Computed values

| Crystal | Space group | Case | Functional | Remark | Result |
|---|---|---|---|---|---|
| Si | - | vacancy–F complex (V_Si–F_i), net magnetization 1 μB (q = 0), 2 μB (q = -1) | HISS | the spin is unsure; such values missed their lab check | Franck–Condon relaxation energy in charge state 0 after a vertical transition from charge state -1 0.02 eV; S (q = 0, from the q = -1 geometry) 1.8; effective phonon energy ħΩ in charge state 0, along the 0/-1 configuration coordinate 13 meV; Franck–Condon relaxation energy in charge state -1 after a vertical transition from charge state 0 0.27 eV; S (q = -1, from the q = 0 geometry) 20; effective phonon energy ħΩ in charge state -1, along the 0/-1 configuration coordinate 13 meV |
| wurtzite GaN | P63mc | Rh on Ga's site, net spin 2 μB at charge 0 and 3 μB at charge -1 | DD-r²SCAN | such values missed their lab check | Franck–Condon relaxation energy in charge state 0 after a vertical transition from charge state -1 0.64 eV; S (q = 0, from the q = -1 geometry) 12; effective phonon energy ħΩ in charge state 0, along the 0/-1 configuration coordinate 46 meV; Franck–Condon relaxation energy in charge state -1 after a vertical transition from charge state 0 0.67 eV; S (q = -1, from the q = 0 geometry) 13; effective phonon energy ħΩ in charge state -1, along the 0/-1 configuration coordinate 45 meV |
| α-quartz SiO2 | P3221 | Al on Si's site, net spin 1 μB at charge 0 and 0 μB at charge -1 | DD-r²SCAN | such values missed their lab check | Franck–Condon relaxation energy in charge state 0 after a vertical transition from charge state -1 1.48 eV; S (q = 0, from the q = -1 geometry) 29; effective phonon energy ħΩ in charge state 0, along the 0/-1 configuration coordinate 44 meV; Franck–Condon relaxation energy in charge state -1 after a vertical transition from charge state 0 1.82 eV; S (q = -1, from the q = 0 geometry) 30; effective phonon energy ħΩ in charge state -1, along the 0/-1 configuration coordinate 55 meV |
| 4H-SiC | - | Co on the Si site, h configuration on the Si sublattice, M(q = -1) = 4 μ_B, M(q = -2) = 3 μ_B | HISS | the spin is unsure; such values missed their lab check | Franck–Condon relaxation energy in charge state -1 after a vertical transition from charge state -2 0.30 eV; S (q = -1, from the q = -2 geometry) 3.3; effective phonon energy ħΩ in charge state -1, along the -1/-2 configuration coordinate 82 meV; Franck–Condon relaxation energy in charge state -2 after a vertical transition from charge state -1 0.30 eV; S (q = -2, from the q = -1 geometry) 3.3; effective phonon energy ħΩ in charge state -2, along the -1/-2 configuration coordinate 82 meV |